{"formula": "Si", "sg": "Fd-3m", "case": "interstitial Zn at the Lomer edge dislocation, Burgers vector 1/2⟨110⟩, line along ⟨110⟩, glide plane (001), core structure: 5/7 ring, one defect per 15.4 Å of line", "xc": "dielectric-dependent r²SCAN hybrid on r²SCAN geometries", "remark": "the same calculation in r2SCAN missed its lab check; the crystal between the cell's cores is strongly sheared", "binding energy to the dislocation (positive if they attract, Fermi level at mid-gap, charge 0 at the core and +1 in the bulk) [eV]": 1.27}